Calculated properties

Compound; Space group; Method; Formation energy from the elements [eV atom⁻¹]; experiment
Bi2O3; Pna21; r²SCAN; -1.23; Bi2O3 (monoclinic, P21/c): formation enthalpy -574 kJ/mol (298 K)
Mg2NiRh; Fm-3m; r²SCAN; -0.32; -